Within DFT (r2SCAN), the 18 O atoms (those within 4 Å of the defect) at an O vacancy with one H 2.8 Å away (charge -1; as H on metal; the missing O was bonded to 3 In; the metals nearest to the vacant site are In at 1.6 Å, In at 1.8 Å, In at 2.3 Å, In at 3.2 Å and Ga at 3.6 Å) in a-InGaZnO (In:Ga:Zn = 3:1:1) (remark: not checked against measurements; a learned potential made the glass; it may ionize in a larger cell; metals trap two of the electrons, and in HSE06 such forms are almost never as stable as charge +1; without the cell's charged background, about 0.2 eV higher per unit of positive charge) is found to have a mean initial-state O 1s binding-energy shift (relative to the same atoms without the defect) of -0.05 eV.

Within DFT (r2SCAN), the 13 O atoms (those within 4 Å of the defect) at an O vacancy (charge 0; the missing O was bonded to 3 Ga; nearest metals Ga at 1.4 Å, Ga at 1.7 Å, Ga at 2.1 Å, Ga at 3.1 Å and Ga at 3.6 Å) in amorphous ternary oxide containing indium and gallium in a mole ratio of 1 to 5 (remark: not checked against measurements; a learned potential made the glass) is found to have a mean initial-state O 1s binding-energy shift (relative to the same atoms without the defect) of 0.07 eV.

Within DFT (r2SCAN), the 14 O atoms (those within 4 Å of the defect) at an O vacancy holding one H (charge -1; as H on metal; the missing O was bonded to 2 Ga and 1 Zn; nearest metals Ga at 1.5 Å, Ga at 1.5 Å, Zn at 2.0 Å, Zn at 3.8 Å and In at 3.8 Å) in amorphous InGaZnO4 (a-InGaZnO4) (remark: not checked against measurements; a learned potential made the glass; metals trap two of the electrons, and in HSE06 such forms are almost never as stable as charge +1; without the cell's charged background, about 0.2 eV higher per unit of positive charge) is found to have a mean initial-state O 1s binding-energy shift (relative to the same atoms without the defect) of -0.15 eV.

Within DFT (r2SCAN), the 12 O atoms (those within 4 Å of the defect) at an O vacancy (charge 0; the missing O was bonded to 1 Ga and 3 Zn; nearest metals Zn at 1.5 Å, Zn at 1.6 Å, Zn at 1.6 Å, Ga at 2.6 Å and Zn at 3.2 Å) in amorphous ternary oxide containing gallium and zinc in a mole ratio of 1 to 5 (remark: not checked against measurements; a learned potential made the glass) is found to have a mean initial-state O 1s binding-energy shift (relative to the same atoms without the defect) of -0.13 eV.

The 13 O atoms (those within 4 Å of the defect) at an O vacancy holding one H (charge -1; as H on metal; the missing O was bonded to 3 Ga; nearest metals Ga at 1.7 Å, Ga at 1.7 Å, Ga at 1.7 Å, Ga at 3.5 Å and Ga at 3.7 Å) in a-InGaZnO (In:Ga:Zn = 1:4:1) was studied in DFT (r2SCAN) (remark: not checked against measurements; a learned potential made the glass; metals trap two of the electrons, and in HSE06 such forms are almost never as stable as charge +1; without the cell's charged background, about 0.2 eV higher per unit of positive charge), where its mean initial-state O 1s binding-energy shift (relative to the same atoms without the defect) equals -0.16 eV.

The 15 O atoms (those within 4 Å of the defect) at an O vacancy holding one H (charge +1; as H on metal; the missing O was bonded to 1 Ga and 3 Zn; nearest metals Zn at 2.0 Å, Zn at 2.2 Å, Ga at 2.3 Å, Zn at 2.7 Å and Zn at 3.3 Å) in amorphous In-Ga-Zn oxide (In:Ga:Zn = 2:1:2) was studied in DFT (r2SCAN) (remark: not checked against measurements; a learned potential made the glass; without the cell's charged background, about 0.2 eV higher per unit of positive charge), where its mean initial-state O 1s binding-energy shift (relative to the same atoms without the defect) equals 0.16 eV.

Within DFT (r2SCAN), the 16 O atoms (those within 4 Å of the defect) at an O vacancy holding two H (charge 0; as two H on metals; the missing O was bonded to 1 Ga and 3 Zn; nearest metals Ga at 1.8 Å, Zn at 2.1 Å, Zn at 2.2 Å, Zn at 3.1 Å and Zn at 3.2 Å) in amorphous ternary oxide containing gallium and zinc in a mole ratio of 1 to 2 (remark: not checked against measurements; a learned potential made the glass; includes a lasting rearrangement of the glass) is found to have a mean initial-state O 1s binding-energy shift (relative to the same atoms without the defect) of 0.13 eV.

Within DFT (r2SCAN), the 10 O atoms (those within 4 Å of the defect) at an O vacancy (charge +2; the missing O was bonded to 2 In and 1 Ga; nearest metals Ga at 2.1 Å, In at 2.4 Å, In at 2.4 Å, In at 3.5 Å and Ga at 3.7 Å) in a-InGaZnO (In:Ga:Zn = 3:2:1) (remark: not checked against measurements; a learned potential made the glass; without the cell's charged background, about 0.2 eV higher per unit of positive charge) is found to have a mean initial-state O 1s binding-energy shift (relative to the same atoms without the defect) of 0.45 eV.

The 15 non-hydroxyl O atoms (those within 4 Å of the defect) at interstitial H (charge +1; as a hydroxyl; nearest metals Ga at 2.5 Å, Ga at 2.6 Å, Ga at 2.8 Å, Ga at 2.9 Å and In at 3.1 Å) in amorphous In-Ga oxide (In:Ga = 1:2) was studied in DFT (r2SCAN) (remark: not checked against measurements; a learned potential made the glass; includes a lasting rearrangement of the glass; without the cell's charged background, about 0.2 eV higher per unit of positive charge), where its mean initial-state O 1s binding-energy shift (relative to the same atoms without the defect) equals 0.14 eV.

Within PBEsol on HSE06 geometries, the model's 4 O atoms bonded to four Al in the amorphous Al2O3 in a stack of amorphous Al2O3 with an orthorhombic HfO2(100) overlayer (remark: atoms' shifts narrowly missed their lab check; one small model of the interface) is found to have a mean initial-state O 1s binding-energy shift (relative to the mean line inside the amorphous Al2O3) of 0.28 eV, a lowest initial-state O 1s binding-energy shift (relative to the mean line inside the amorphous Al2O3) of -0.01 eV and a highest initial-state O 1s binding-energy shift (relative to the mean line inside the amorphous Al2O3) of 0.54 eV.

Within DFT (r2SCAN), the 11 O atoms (those within 4 Å of the defect) at an O vacancy (charge +2; the missing O was bonded to 3 Ga; nearest metals Ga at 2.1 Å, Ga at 2.6 Å, Ga at 2.7 Å, Ga at 2.9 Å and Ga at 3.8 Å) in amorphous ternary oxide containing gallium and zinc in a mole ratio of 5 to 1 (remark: not checked against measurements; a learned potential made the glass; includes a lasting rearrangement of the glass; without the cell's charged background, about 0.2 eV higher per unit of positive charge) is found to have a mean initial-state O 1s binding-energy shift (relative to the same atoms without the defect) of 0.26 eV.